## amorphous InGaZnO4 (cooled at 270 K/ps), O atom (bonded to 1 In, 2 Ga and 1 Zn; 3.56 Å from the defect) at interstitial H (charge +1; as a hydroxyl; nearest metals Ga at 2.6 Å, Zn at 2.7 Å, In at 2.7 Å, In at 3.0 Å and In at 3.0 Å)
HSE06 on r²SCAN geometries results
remark: such values missed their lab check; a learned potential made the glass; includes a lasting rearrangement of the glass; the sign means little, as η is near 1
oxygen-17 quadrupolar coupling C_Q: 2.16 MHz